Simulation summary

Task: estimate the r2SCAN meta-GGA result for GaCoNd3S7 in P63.
Answer: total magnetic moment μ_tot excluding 4f electrons 0.00 μB per formula unit

Task: estimate the r2SCAN+rVV10 result for AlPt3O8 in R-3m.
Answer: ε′(633 nm) 5.5 and imaginary part of the relative permittivity at 633 nm 0.68

Task: estimate the r2SCAN shifted to the HSE06 gap result for MgAlO5As in C2/c.
Answer: lowest photon energy with direct absorption coefficient α_dir ≥ 1 μm⁻¹ 4.78 eV, theoretical absorption onset relative to the band gap 0.27 eV, lowest photon energy with direct absorption coefficient α_dir ≥ 10 μm⁻¹ 6.36 eV, α_dir(589 nm) 0.00 per μm and ideal solar cell efficiency for a 0.5 μm thick absorber with direct absorption only 0.0 %

Q: What does r2SCAN meta-GGA give for In3TaTi6 in P21/m?
A: The atomic volume is 18.5 Å3/atom.

Task: estimate the r2SCAN meta-GGA result for W2YCsO8 in P-3m1.
Answer: atomic volume 21.5 Å3/atom

Q: What does HSE06 hybrid DFT give for Li2HgS2 in C2/m?
A: The theoretical minimum direct band gap is 3.71 eV, the theoretical energy gap including spin-orbit interaction is 3.43 eV and the theoretical spin-orbit-corrected direct band-gap energy is 3.73 eV.

Q: What does r2SCAN meta-GGA give for Al2Ga4Sr in Immm?
A: The Bader partial charge averaged over Sr sites is 1.32 e, the Bader partial charge averaged over Ga sites is -0.90 e and the Bader partial charge averaged over Al sites is 1.15 e.

Task: estimate the r2SCAN meta-GGA result for Ti4LaSe8 in R-3m.
Answer: electron occupation of the 5d subshell per lanthanum atom 1.8, electron occupation of the 4f subshell per lanthanum atom 0.2, occupied La 4f band center relative to the Fermi level -2.52 eV, electron occupation of the 3d subshell per titanium atom 2.7, occupied Ti 3d band center relative to the Fermi level -2.82 eV and electron occupation of the 4p subshell per selenium atom 4.6